Simulation summary

1. FrNbS4Tl2 (I-42m, No. 121), -0.8% uniaxial strain parallel to [110]: r2SCAN+D3(BJ)-ATM average ε∞ 5.039, n_avg (long-wavelength limit, mean over directions) 2.245
2. InIrMgTi (F-43m, No. 216): DFT-PBEsol (remark: doubtful) static k value 39.6
3. Hf2NZn (R-3m, No. 166), ε_biax = +2.4% in the (0001) plane, all other strains zero: DFT-PBEsol lowest q = 0 optical phonon frequency ν_opt (minus sign if imaginary) 111.4 cm⁻¹
4. As2S3 (Pmn2_1, No. 31): rVV10 lowest q = 0 optical phonon frequency ν_opt (minus sign if imaginary) 40.06 cm⁻¹
5. AlMgSr2 (P4mm, No. 99): r2SCAN-L cell volume per atom 34.3 A^3/atom
6. Ca2MgTe3 (P-3m1, No. 164): DFT-PBEsol cell volume per atom 29.4 A^3/atom
7. FePt2Ru (P4/mmm, No. 123): PBEsol+SOC total magnetic moment per atom 0.90 μB/atom
8. TiTaCu (P4/nmm), at 9 GPa: DFT-HSE06 lowest q = 0 optical phonon frequency ν_opt (minus sign if imaginary) 110.0 cm⁻¹
9. B2C8HgN8 (P-3m1, No. 164), (0001) plane strained biaxially by -3%: r2SCAN+D3(BJ) strain energy 3.656 meV/atom, average in-plane stress (tensile positive) -1.167 GPa
10. Nb3Pd (Pm-3n): DFT (LDA) (remark: without LO-TO splitting) highest-frequency Γ mode without LO–TO splitting 265 cm⁻¹
11. CRb (P-62m, No. 189): GW (G0W0@PBEsol) calculated band gap 5.48 eV
12. GeGa2Te4 (R-3m): TASK density of states N(E) averaged over approximately EF ± 0.2 eV 0.266 states/eV per atom
13. BeZn4SeTe4 (Imm2): DFT-PBEsol cell volume per atom 25.6 A^3/atom
14. Ge2IrSr (R-3m, No. 166), cell parameters taken from SrNiGe2: DFT-HSE06 calculated band gap 0.00 eV
15. ordered GeS1.5Se0.5 (P-3m1, No. 164): r2SCAN+D3(BJ) ρ 4.315 g/cm3, average nearest-neighbor distance 2.431 Å, a-axis length 6.907 Å, unit-cell parameter c 5.969 Å, average distance from the Ge site to its 6 nearest neighbors 2.440 Å
16. PtSb2Zr6 (P-62m, No. 189), (11-20) plane strained biaxially by +3.6%: r2SCAN+SOC density of states N(E) averaged over approximately EF ± 0.2 eV 0.716 states/eV per atom, strain energy 33.60 meV/atom, average in-plane stress (tensile positive) 6.428 GPa